band alignment (HSE06, as a correction to r²SCAN) predicts that the (010) surface of wolframite InTaO4 [P2/c] has an electron barrier height Φe from cubic SiC calculated with HSE06 of 1.66 eV, a HSE06 VBO for holes coming from cubic SiC of 1.42 eV and a minimum band offset relative to cubic SiC at the most stable surface (HSE06) of 1.42 eV.